Simulation summary

Calculations on the reaction Mo(CH2CHCH2)Cp(CO)2* + O* → Mo(cyclo[CCHCHCHCH])(CH2CHCH2)(CO)2* + OH* on Mo(111) with RPBE//rev-vdW-DF2 (remark: a lower minimum lies just before the saddle) yield a ΔE‡ from the separately adsorbed reactants of 0.18 eV.